DFT results

At the r²SCAN level, orthorhombic Nb5As3 (Pnma, No. 62) shows an interband ε_2 at 3 eV of 15 and an interband ε_2 at 5 eV of 11.
According to r²SCAN, cubic ScZrRuRh (F-43m, No. 216) has an interband ε_2 at 3 eV of 12 and an interband ε_2 at 5 eV of 14.
At the r²SCAN level, hexagonal LaPtZn (P-6m2, No. 187) shows an interband ε_2 at 0.5 eV of 48, an interband ε_2 at 0.75 eV of 46, an interband ε_2 at 1 eV of 54, an interband ε_2 at 1.25 eV of 31, an interband ε_2 at 1.5 eV of 23 and an interband ε_2 at 2 eV of 9.9.
At the r²SCAN level, rhombohedral LaNb6Sn5 (R-3m, No. 166) shows an interband ε_2 at 3 eV of 17 and an interband ε_2 at 5 eV of 13.
According to r²SCAN, tetragonal YMg2Si2 (I4/mmm, No. 139) has an interband ε_2 at 0.5 eV of 52, an interband ε_2 at 0.75 eV of 27, an interband ε_2 at 1 eV of 19, an interband ε_2 at 1.25 eV of 17, an interband ε_2 at 1.5 eV of 14 and an interband ε_2 at 2 eV of 15.
At the r²SCAN level, Mg5Rh6Ga (Immm) shows an interband ε_2 at 3 eV of 9.8 and an interband ε_2 at 5 eV of 6.0.
According to r²SCAN, Sc5Mg2Pd2Au (P4/mbm) has an interband ε_2 at 3 eV of 7.2 and an interband ε_2 at 5 eV of 10.
At the r²SCAN level, tetragonal SrAu8Zn4 (I4/mmm, No. 139) shows an interband ε_2 at 0.5 eV of 83, an interband ε_2 at 0.75 eV of 74, an interband ε_2 at 1 eV of 57, an interband ε_2 at 1.25 eV of 37, an interband ε_2 at 1.5 eV of 25 and an interband ε_2 at 2 eV of 14.